Q: What does r2SCAN+rVV10 give for Rb2CuHgCl6 (space group C2/c)?
A: The calculated E_g^dir is 1.09 eV.